First-principles data

triclinic BONH2 (space group P-1, #2), (010) face; r2SCAN+rVV10; ionisation energy: 6.35 eV
C8F (space group P-6m2); r2SCAN meta-GGA; magnetic moment: 0.00 Bohr magnetons per atom